DFT (r2SCAN) run on cubic TaC, non-spin-polarized finished: formation energy = -0.7 eV/atom; vs expt.: TaC (Fm-3m): formation enthalpy = -143.6 kJ/mol (298 K)
DFT (r2SCAN) run on Ru₂Co₂Y₂CaSrSi₄ (No. 99) finished: elongation of the equilibrium crystal shape = 1, equilibrium crystal shape (ECS) flatness = 3.62, Wulff area fraction of the main facet family = 64 %, average surface energy of the equilibrium crystal shape = 0.77 J m-2, E_f of a 5 nm nanoparticle = -0.500 eV/atom, particle sphericity from the Wulff construction = 0.71